## tetragonal MgIr₂O₆ [P4₂/mnm]
DFT (LDA) results
density of states N(E) averaged over approximately E_F ± 0.4 eV: 0.511 states/eV per atom

## tetragonal Hf₅Fe₂Au [I4/mcm]
DFT (LDA) results
density of states N(E) averaged over approximately E_F ± 0.4 eV: 0.899 states/eV per atom

## monoclinic HfZrPtSe₆ [Cm], 2D form, number of layers: 2
hybrid DFT (HSE06) results
computed smallest valence-to-conduction band gap at the same k-point: 1.286 eV

## ZrNi5B2 [Immm], (100) surface, 8.4 Å film
vdW-DF3-opt2 results
density of states N(E) averaged over approximately E_F ± 0.2 eV: 0.530 states/eV per atom

## rhombohedral Co₂Cu₃Al₂ [R3m]
DFT (r2SCAN) results
atomic volume: 12.2 A^3/atom

## hexagonal TiSiO₄ (titanium orthosilicate) [P6₃mc], (101̄0) face, film thickness 4.8 Å
DFT-PBEsol results
electron affinity: 5.30 eV

## In5Te6 [C2/m]
DFT (r2SCAN) results
density of states N(E) averaged over approximately E_F ± 0.4 eV: 0.258 states/eV per atom

## orthorhombic Nb₄Cu₃ [Cmmm], Pt-for-Cu substitution, on 1 of 12 sublattice sites
DFT-PBEsol results
density of states N(E) averaged over approximately E_F ± 0.4 eV: 0.881 states/eV per atom